formula	space group	case	method	remark	result
Al4N2PAs	No. 160	Hg atom occupying an Al lattice site (Hg_Al) (site 4 of 4), on 1 of 16 sublattice sites	DFT (r2SCAN)	-	unit-cell edge length a 3.501 Å; unit-cell edge length c 35.64 Å; average distance from the dopant site to its 3 nearest neighbors 2.378 Å; relative change in mean atomic volume 2.073 %
LiAgCl2	P-4m2	S substituting for Cl, 1 in 16	hybrid DFT (HSE06)	-	unit-cell edge length a 4.009 Å; unit-cell edge length c 5.881 Å; average distance from the dopant site to its 4 nearest neighbors 2.406 Å; relative change in mean atomic volume -1.352 %
Ba3Ca3As2P4	No. 189	-	DFT (r2SCAN)	-	unit-cell edge length a 8.072 Å; unit-cell edge length c 6.300 Å
SnGe5	Pmm2	-	DFT (r2SCAN)	-	unit-cell edge length a 4.115 Å; cell length b 12.38 Å; unit-cell edge length c 5.839 Å
Fr2MgH4	No. 139	-	DFT (r2SCAN)	-	unit-cell edge length a 4.350 Å; unit-cell edge length c 15.23 Å
Pt6AuSn	No. 123	-	DFT (r2SCAN)	-	unit-cell edge length a 3.998 Å; unit-cell edge length c 8.025 Å
Sr2Ca4La	P3m1	-	DFT (r2SCAN)	-	unit-cell edge length a 3.991 Å; unit-cell edge length c 23.25 Å
Sc3Zr3FeBi2	No. 189	W atom occupying a Zr lattice site (W_Zr), doped with 16.7% tungsten	DFT (r2SCAN)	-	unit-cell edge length a 7.786 Å; unit-cell edge length c 3.832 Å; relative change in mean atomic volume -1.632 %
Hf5Co2Pt	No. 69	Pd atom occupying a Pt lattice site (Pd_Pt), on 1 of 4 sublattice sites	DFT (r2SCAN)	-	unit-cell edge length a 9.047 Å; cell length b 9.768 Å; unit-cell edge length c 13.01 Å; average distance from the dopant site to its 10 nearest neighbors 2.942 Å; relative change in mean atomic volume 0.003 %
ZrSe2	No. 29	-	DFT (r2SCAN)	-	unit-cell edge length a 6.733 Å; cell length b 6.422 Å; unit-cell edge length c 6.484 Å
Ca2Ir3ZnGa4	No. 115	-	DFT (PBEsol)	-	unit-cell edge length a 4.049 Å; unit-cell edge length c 10.90 Å
Cs2Na3LiAs2	No. 6	K atom occupying a Na lattice site (K_Na) (next to 3 As, 1 Li and 2 Na), on 1 of 12 sublattice sites	DFT (r2SCAN)	-	unit-cell edge length a 7.265 Å; cell length b 4.979 Å; unit-cell edge length c 7.178 Å; average distance from the dopant site to its 6 nearest neighbors 3.316 Å; relative change in mean atomic volume 0.449 %
Sc6Al2CO	No. 225	-	DFT (r2SCAN)	-	unit-cell edge length a 8.869 Å
Y3RuAl3Sn2	No. 157	-	DFT (r2SCAN)	-	unit-cell edge length a 7.232 Å; unit-cell edge length c 4.363 Å
Pt3AgZn2	No. 123	-	DFT (r2SCAN)	-	unit-cell edge length a 2.854 Å; unit-cell edge length c 10.96 Å
HfW3N2	No. 99	O atom occupying a N lattice site (O_N) (next to 4 Hf and 2 W), on 1 of 8 sublattice sites	DFT (r2SCAN)	-	unit-cell edge length a 3.102 Å; unit-cell edge length c 7.849 Å; average distance from the dopant site to its 6 nearest neighbors 2.267 Å; relative change in mean atomic volume 0.122 %
FeIrO4	No. 109	Ga atom occupying a Fe lattice site (Ga_Fe), on 1 of 4 sublattice sites	DFT (r2SCAN)	-	unit-cell edge length a 6.284 Å; unit-cell edge length c 6.081 Å; average distance from the dopant site to its 6 nearest neighbors 1.953 Å
La2Ag3CuAl4	No. 115	Ga atom occupying an Al lattice site (Ga_Al) (site 2 of 3), doped with 12.5% gallium	DFT (r2SCAN)	-	unit-cell edge length a 4.439 Å; unit-cell edge length c 10.53 Å; average distance from the dopant site to its 4 nearest neighbors 2.640 Å; relative change in mean atomic volume -0.164 %
Hf3Zr4N7	R3	S substituting for N (site 2 of 3), 1 in 14	DFT (r2SCAN)	-	unit-cell edge length a 8.626 Å; unit-cell edge length c 7.997 Å; average distance from the dopant site to its 6 nearest neighbors 2.484 Å; relative change in mean atomic volume 3.395 %
SrAg2Te2	No. 139	-	DFT (r2SCAN)	-	unit-cell edge length a 4.277 Å; unit-cell edge length c 15.23 Å
cubic TiAl3	-	Cd atom occupying a Ti lattice site (Cd_Ti), doped with 11.1% cadmium	DFT (r2SCAN)	-	unit-cell edge length a 3.978 Å; average distance from the dopant site to its 12 nearest neighbors 2.847 Å; relative change in mean atomic volume 1.649 %
RbAgZnSe2	C2/m	In substituting for Zn, 1 in 6	DFT (r2SCAN)	-	unit-cell edge length a 6.175 Å; cell length b 14.06 Å; unit-cell edge length c 6.629 Å; average distance from the dopant site to its 4 nearest neighbors 2.769 Å; relative change in mean atomic volume 2.725 %
Ba4AgZn	No. 123	Pd atom occupying an Ag lattice site (Pd_Ag), doped with 11.1% palladium	DFT (r2SCAN)	-	unit-cell edge length a 4.146 Å; unit-cell edge length c 15.18 Å; average distance from the dopant site to its 8 nearest neighbors 3.415 Å; relative change in mean atomic volume -0.745 %
Pd3Cu4	No. 148	Zn atom occupying a Pd lattice site (Zn_Pd), doped with 8.33% zinc	DFT (PBEsol)	-	unit-cell edge length a 11.00 Å; unit-cell edge length c 5.097 Å; average distance from the dopant site to its 14 nearest neighbors 2.704 Å; relative change in mean atomic volume -0.446 %
YRh2Sn	No. 194	-	DFT (r2SCAN)	-	unit-cell edge length a 4.457 Å; unit-cell edge length c 8.996 Å; mass density 8.871 g/cm³; average distance from each atom to its closest neighbor 2.755 Å; shortest interatomic contact 2.679 Å
Na4MgGe2Se6	No. 5	Ca atom occupying a Na lattice site (Ca_Na) (site 4 of 4), on 1 of 8 sublattice sites	DFT (r2SCAN)	-	unit-cell edge length a 7.725 Å; cell length b 12.07 Å; unit-cell edge length c 7.147 Å; average distance from the dopant site to its 6 nearest neighbors 2.996 Å; relative change in mean atomic volume 1.447 %
Pb6SnS7	No. 148	Se atom occupying a S lattice site (Se_S) (next to 5 Pb and 1 Sn), doped with 7.14% selenium	hybrid DFT (HSE06)	doubtful: the cells may differ in a second way, such as a distortion that only some of them made, so their differences needn't come from the stated change	unit-cell edge length a 11.15 Å; unit-cell edge length c 10.40 Å; relative change in mean atomic volume 1.342 %
RhAg7	No. 225	Zn atom occupying an Ag lattice site (Zn_Ag) (next to 12 Ag), doped with 14.3% zinc	DFT (r2SCAN)	-	unit-cell edge length a 8.056 Å; average distance from the dopant site to its 12 nearest neighbors 2.848 Å; relative change in mean atomic volume -2.428 %
Ti2WSeTe5	No. 8	-	r2SCAN+rVV10	-	unit-cell edge length a 6.285 Å; cell length b 10.92 Å; unit-cell edge length c 7.144 Å; mass density 7.034 g/cm³; average distance from each atom to its closest neighbor 2.653 Å; average bond length from W to its 6 closest atoms 2.702 Å
Pd7SnP2	No. 69	Zn atom occupying a Pd lattice site (Zn_Pd) (12-fold site), on 1 of 21 sublattice sites	DFT (r2SCAN)	-	unit-cell edge length a 5.714 Å; cell length b 5.658 Å; unit-cell edge length c 19.25 Å; average distance from the dopant site to its 12 nearest neighbors 2.840 Å; relative change in mean atomic volume 0.184 %
baddeleyite-type TaNO	-	Ru atom occupying a Ta lattice site (Ru_Ta), on 1 of 8 sublattice sites	DFT (r2SCAN)	-	unit-cell edge length a 4.992 Å; cell length b 5.019 Å; unit-cell edge length c 5.176 Å; average distance from the dopant site to its 7 nearest neighbors 2.073 Å; relative change in mean atomic volume -0.715 %
Cu2HgSiSe2Te2	No. 39	-	DFT (r2SCAN)	-	unit-cell edge length a 8.434 Å; cell length b 8.350 Å; unit-cell edge length c 11.58 Å; mass density 6.262 g/cm³; average distance from each atom to its closest neighbor 2.460 Å; average bond length from Cu to its 4 closest atoms 2.531 Å